DFT results

Formula & Symmetry & Case & Method & Remark & Result \\
\hline
reaction RuO(cymene)* → RuO* + cymene* on Ru(10-15) & - & cymene: p-cymene & optB88-vdW//rev-vdW-DF2 & the same calculation in rev-vdW-DF2 missed its lab check; a bond is so stretched that an adsorbate may be little more than its pieces; the path may not begin at the reactant's pose & activation barrier from the adsorbed reactant 0.13 eV \\
NH₂/NH-terminated amorphous Si₃N₄ (4.3 NH₂/nm², 4.3 NH/nm²) & - & reaction N-H* + MoCl5 → N-MoCl4* + HCl at a full inhibitor layer of acetic acid (bound by AcOH + NH2* → C2H3O2* + NH3; 4.3 per nm²), less one molecule per cell,, 1.16 nm² supercell & rev-vdW-DF2//r2SCAN+rVV10 & not checked against measurements; its edge-sharing tetrahedra may be unusually reactive; one patch of a glass that a learned potential made; the by-product is still bonded; the slab has a lower form & reaction energy (from the separated reactants to an intermediate that still holds the by-product) -1.01 eV \\
HF on Al-terminated Al₃Ti(110) & - & - & RPBE//rev-vdW-DF2 & the same calculation in rev-vdW-DF2 missed its lab check & adsorption energy (negative if bound) -0.14 eV \\
layer of chlorine (2.8 atoms/nm²) sandwiched between two (110) surfaces of C11b-type MoSi₂ & - & bottom-up layer sequence, 0° between close-packed rows & DFT (r2SCAN) & an idealized interface & mean Bader charge of the interlayer's Cl atoms -0.82 e; shortest Cl-Si distance 2.38 Å; shortest Cl-Mo distance 2.47 Å \\
OSG (SiCOH) with one methyl group per three Si atoms (modeled as Si₃₀C₁₀O₅₅H₃₀) & - & 5 cells, 125 atoms per cell & PBE0-D3(BJ) on r2SCAN+rVV10 geometries & the glass is a bond-switching model & theoretical median gap at Γ with tail states 8.00 eV \\
gaseous bis(dimethylamino)silane (SiH2(NMe2)2) & - & N atom (bonded to 2 C and Si; one of 2 alike), free molecule & r2SCAN on r2SCAN+rVV10 geometries & - & Bader charge of N (ground state) -1.56 e; Bader charge of N (with the core hole, counting its charge) -1.33 e \\
anatase TiO₂ co-doped with 1 Ca substituting for Ti and 2 interstitial H per 8 formula units & - & minimum-energy configuration among those examined, no residual stress, sp. gr. P1, anatase parent-cell axes (a ≤ b), monodomain at constant strain and 0 K & r2SCAN+rVV10 with PBEsol's Born charges and ε∞ & this method missed its lab check; the cell is polar, so this may be a frozen ferroelectric's response & permittivity between fields of ±1 MV/cm (along b) 41.8; polarization induced by 1 MV/cm (along b, in the stiffer sense) 3.53 μC/cm²; energy density stored at 1 MV/cm (along b, in the stiffer sense) 1.73 J/cm³; polarization induced by 1 MV/cm (along b, in the softer sense) 3.69 μC/cm²; energy density stored at 1 MV/cm (along b, in the softer sense) 1.84 J/cm³ \\
neutral Zn atom interacting with a neutral Ru atom in vacuum & - & zero of energy at infinitely separated atoms, lowest electronic state obtained & scalar-relativistic CCSD(T) & not checked against measurements & interaction energy (1.3 Å apart) 34.82 eV; interaction energy (1.4 Å apart) 22.63 eV; interaction energy (1.5 Å apart) 14.52 eV; interaction energy (1.6 Å apart) 8.994 eV; interaction energy (1.8 Å apart) 3.103 eV; interaction energy (2 Å apart) 0.738 eV \\
Ge–Si bond cleavage in Ge(SiH₃)₂(OH)-SiH₃ (a cluster model of SiGe) by HF in aqueous solution & - & reactants plus 3 explicit H2O, etchant conc. 1 M, direct non-adduct route & ωB97M-V/C-PCM//B3LYP-D4 & this method missed its lab check & Gibbs energy of the reactant complex relative to the separated reactants (25 °C) 18.3 kJ/mol; Gibbs energy of the transition state relative to the separated reactants (Ge-F forms, Ge-Si breaks and 2 H transfers, 25 °C) 166.7 kJ/mol; Gibbs energy of the product complex relative to the separated reactants (25 °C) -1.9 kJ/mol \\
gas-phase formation of Mo(SiH₃)F₄ and HF from MoF₅ and SiH₄ by silylation & - & - & ωB97X-D3(BJ) & - & reaction entropy at 298 K and 1 bar 13.5 J/(mol K); zero-point contribution to the reaction enthalpy 1.5 kJ/mol \\
H₂Se adsorbed on the clean Co(0001) surface & - & not dissociated, surface concentration 1.19E14 cm-2 & vdW-DF2 & at best metastable, as a reacted form is lower in r2SCAN+rVV10 & shortest bond from adsorbate Se to surface Co 2.60 Å \\
CsCl-type ruthenium monoaluminide & - & Be incorporated on the Ru sublattice (Be_Ru) & DFT (PBEsol) & not checked against measurements & relaxation volume -1.4 Å³; slope of the formation energy with tensile biaxial strain in the (001) plane 21 meV/%; slope of the formation energy with tensile strain under uniaxial stress along [100] 7 meV/% \\
single magnesium adatom on suspended monolayer InSe without defects & - & - & r2SCAN+rVV10 & this method missed its lab check; may not be converged & energy relative to the free atom (at the transition state for passing through) 0.68 eV; energy relative to bulk Mg (at the transition state for passing through) 2.49 eV \\
bare Mo(110) versus amorphous Si3N4 with 4.3 NH2 and 4.3 NH per nm² & - & initial uptake of bis(acetylacetonato)dioxomolybdenum after the inhibitor (dimethylamino)trimethylsilane (100 Pa; a full layer wherever it stays), precursor at 10 Pa & transition-state theory on optB88-vdW//r2SCAN+rVV10 (no better than guessing on published processes) & r2SCAN+rVV10 missed its lab check on sticking probabilities; first steps on ideal surfaces, not a film's selectivity; one patch of a glass that a learned potential made; the slab has a lower form; this approach missed its lab check on selectivity; uptake on Mo(110) may be too high; uptake on Si3N4 may be too low & log10 of the uptake rate on Mo(110) over that on Si3N4 (150 °C) 0.1; log10 of the uptake rate on Mo(110) over that on Si3N4 (250 °C) 0.8; log10 of the uptake rate on Mo(110) over that on Si3N4 (350 °C) 1.7 \\
gas-phase dissociative electron attachment e⁻ + Cu(nacnac)(PH3) → Cu(PH3) + nacnac⁻ & - & nacnac: N,N'-dimethyl-2,4-pentanediiminato & PBE0-D3(BJ)//ωB97X-D3(BJ) & not checked against measurements & thermochemical threshold energy at 0 K 2.41 eV \\
freestanding (011)-oriented monoclinic ZrO₂ (P21/c) thin film with a thickness of 10 cation layers & - & clean surface & r2SCAN+rVV10 & the same calculation in HSE06 missed its lab check; the k-mesh can miss a band edge & ionisation energy (from the bulk band edge, mean of both faces) 6.28 eV \\
SrRuO₃/t-PbTiO₃ (P4mm)/SrRuO₃ (001) junction with SrO-terminated electrodes at zero bias (short circuit) & - & film: 17 cation layers, termination: TiO₂, biaxial strain: -1%, electrodes: SrRuO₃ (cubic perovskite) strained to the film, model: abrupt single-domain & r2SCAN+rVV10 & not checked against measurements; carriers spilled into the film in r2SCAN+rVV10, so barriers and fields reflect a pinned band edge, not the interface & out-of-plane zero-field polarization of the structure in the film's middle 55.9 μC/cm² \\
a free-standing (112) film of 6 cation layers cut from anatase (I41/amd) TiO2 & - & with 1 NH3 taken up on each face per 29 Å² cell & r2SCAN+rVV10 & not checked against measurements; sensitive to the arrangement of H & magnitude of the difference between its faces' vacuum levels 0.01 eV; change in ionisation energy from the bare film (from the bulk band edge, mean of both faces) -1.90 eV \\
SiH₃(NiPr₂) over fluorinated β-Ga₂O₃(010) bearing F at 2.9 nm⁻² in terminal and 8.7 nm⁻² in bridging sites & - & coverage 0.73 per nm², reacted: split into SiC6H16N (on F) and H (on Ga), 1 Si-H bond opened & RPBE-D3//r2SCAN+rVV10 & not checked against measurements; the surface is metastable, as it has a lower form; other products may be lower & reactive adsorption energy from the gas (negative if exothermic) -1.71 eV \\
the gas-phase dissociation GeCl3(OtBu) → GeCl2(OtBu) + Cl & - & - & PBE0-D3(BJ)//ωB97X-D3(BJ) & not checked against measurements & bond dissociation energy at 0 K 3.79 eV \\
the gas-phase dissociative ionization e⁻ + Sc(SH) → Sc⁺ + SH + 2 e⁻ & - & - & ωB97M-V//ωB97X-D3(BJ) & not checked against measurements; a ground state's spin is unsure; spin-contaminated & thermochemical threshold energy at 0 K 9.67 eV \\
C₂H₂ adsorbate on Si-terminated RhSi(011) with the MnP structure (lattice axes b < a < c) & - & - & optB88-vdW//rev-vdW-DF2 & the same calculation in rev-vdW-DF2 missed its lab check on binding energies & harmonic free energy of adsorption at 10 Pa (200 °C) -0.84 eV; harmonic free energy of adsorption at 10 Pa (300 °C) -0.57 eV; harmonic free energy of adsorption at 10 Pa (400 °C) -0.31 eV \\
an antiparallel bilayer of ZrSe2 in AbC AcB stacking & - & under a vertical pressure of 1 GPa, sites lettered from the bottom, anions in capitals & HSE06 on r2SCAN+rVV10 geometries & not checked against measurements & theoretical band gap 1.1 eV \\
C & Fd-3m & Bi on C's site & hybrid DFT (HSE06) & a charge may not be stable; this method missed its lab check & lowest stable charge -1 e \\